{"compound": "Au3Bi5Sb", "space_group": "P31m", "system": "neutral B at an interstitial site (B_i), 27 atoms per supercell", "method": "HISS", "density of electronic states g(E) within roughly 0.4 eV on either side of the Fermi level [states/eV per atom]": 0.387}
{"compound": "Mg2ZnO3", "space_group": "Cmc21", "system": "(100) surface, 9.8 Å film", "method": "TASK", "ionization potential (IP) [eV]": 5.32}
{"compound": "MgYPdAg", "space_group": "F-43m", "method": "MACE-MPA-0 (machine-learned potential)", "bulk elastic modulus [GPa]": 68}
{"compound": "Ti9VSi6", "space_group": "P312", "system": "neutral Ti vacancy (site 3 of 4), 32-atom cell", "method": "r2SCAN", "average outward movement of the atoms coordinating the defect site [angstrom]": -0.068, "maximum change in position of a host atom [angstrom]": 0.075}
{"compound": "RhGaSe3", "space_group": "P2_1/m", "method": "rVV10", "remark": "without LO-TO splitting", "top zone-centre optical mode [cm^-1]": 263}
{"compound": "TiNbMo4Ru2", "space_group": "R-3m", "system": "(10-10) surface, 6.4 Å film", "method": "r2SCAN", "avg. NN distance r_NN [angstrom]": 2.525, "distance between the top and bottom atomic planes of the slab [angstrom]": 5.547, "minimum atomic pair distance r_min [angstrom]": 2.351}
{"compound": "CaNbB4", "space_group": "P6/mmm", "system": "(11-20) surface, 6.2 Å film", "method": "HSE12s", "remark": "doubtful: it includes the strain energy of another functional's geometry", "surface energy [J m⁻²]": 2.76}
{"compound": "MgAs2", "space_group": "I4_122", "system": "Sc replacing Mg (Sc_Mg), site fraction 1/8", "method": "PET-OMAD-S (machine-learned potential)", "substitutional energy [eV]": -0.48}
{"compound": "ordered Sn0.8Ge0.2SSe", "space_group": "Cm", "system": "2D sheet, 1-layer-thick film", "method": "vdW-DF3-opt1", "remark": "doubtful", "ionization potential (IP) [eV]": 6.40}
{"compound": "La6GaSn2", "system": "(10-10)-oriented slab, thickness ≈ 7 Å, indices referred to the ordered cell, Ce substituted for the outermost La", "method": "LDA", "density of electronic states g(E) within roughly 0.2 eV on either side of the Fermi level [states/eV per atom]": 3.474, "spin polarization around the Fermi energy [%]": 55.45, "highest spin magnetic moment among all atomic sites [μB]": 0.931}
{"compound": "(010)-oriented GeSiCSn surface", "space_group": "Pmm2", "system": "film 5.6 angstroms in thickness", "method": "r2SCAN", "surface energy [J m⁻²]": 1.26}
{"compound": "Cs2TeI4", "space_group": "I4/mmm", "method": "RS-DDH", "calculated maximum gap around the Fermi energy [eV]": 3.348, "calculated E_gap (HOMO-LUMO) [eV]": 3.348}
{"compound": "PbGeI4", "space_group": "C2/m", "method": "rVV10", "bulk elastic modulus [GPa]": 18}
{"compound": "Cs2K2HgAs2", "space_group": "R-3m", "system": "neutral vacant K site (Va_K), 28 atoms per supercell", "method": "BLYP", "calculated maximum gap around the Fermi energy [eV]": 0.750, "calculated E_gap (HOMO-LUMO) [eV]": 0.000}
{"compound": "Nb7C3N4", "space_group": "P-6m2", "method": "PET-OMat-S (machine-learned potential)", "bulk elastic modulus [GPa]": 292}
{"compound": "ordered Ge0.25Si0.75", "space_group": "Pm", "system": "neutral vacant Si site (Va_Si) (site 11 of 12), 32 atoms per supercell", "method": "PBEsol", "remark": "doubtful", "net μ_spin per cell [μB]": 0.295, "highest spin magnetic moment among all atomic sites [μB]": 0.038}